At the r2SCAN level, Ag6Mo10O33 (space group P-1) shows a G-modulus of 17.2 GPa, a Young's modulus E of 47.3 GPa, a Poisson's ratio σ of 0.38, a volumetric mass density of 5.44 g/cm^3, a bulk modulus under hydrostatic loading of 58.9 GPa and a universal anisotropy index (5G_V/GR + KV/KR − 6) of 4.8. When it is measured, the density is 5.26 g/cm³ (single crystal, X-ray density).
At the r2SCAN level, Sc2Au3In (space group No. 164) shows a ħω_p of 3.52 eV, an RMS Fermi velocity of 4.13 ×10⁵ m/s, a figure of merit ρ0λ of 17.6 ×10⁻¹⁶ Ω m², an ωp,min of 3.04 eV, a largest principal plasma frequency of 3.73 eV and a product of resistivity and electron mean free path along the most favourable axis of 15.9 ×10⁻¹⁶ Ω m².
According to r2SCAN, LaGaSi (space group No. 156) has a ħω_p of 2.98 eV, an RMS Fermi velocity of 5.77 ×10⁵ m/s, a figure of merit ρ0λ of 33.0 ×10⁻¹⁶ Ω m², an ωp,min of 2.67 eV, a largest principal plasma frequency of 3.13 eV and a product of resistivity and electron mean free path along the most favourable axis of 30.9 ×10⁻¹⁶ Ω m².
According to r2SCAN, Y4SnGeN (space group No. 63) has an yttrium 4d density of states at the Fermi energy per eV per yttrium atom of 1.08, a tin 5s density of states at the Fermi energy per eV per tin atom of 0.009, a tin 5p density of states at the Fermi energy per eV per tin atom of 0.12, a germanium 4s density of states at the Fermi energy per eV per germanium atom of 0.009, a germanium 4p density of states at the Fermi energy per eV per germanium atom of 0.12 and a nitrogen 2p density of states at the Fermi energy per eV per nitrogen atom of 0.072.